Simulation summary

Crystal, System, Method, Remark, "d_TS(Rh-C), breaking bond [angstrom]", "ν‡ (magnitude of the imaginary frequency, fixed slab) [1/cm]", q_Bader(ads) at the TS [e], Zero-point energy correction to the forward activation energy [eV]
the reaction RhO(chd)* → RhO* + chd* on Rh(211), "chd: 1,3-cyclohexadiene", rev-vdW-DF2, "the barrier may be too low, as DFT didn't follow the whole path", 2.40, 69, -0.42, 0.00